## orthorhombic NaO4Cl (001) in Cmcm, orthorhombic, 14.2 Å thick film
PBEsol results
γ_surf: 0.10 J/m^2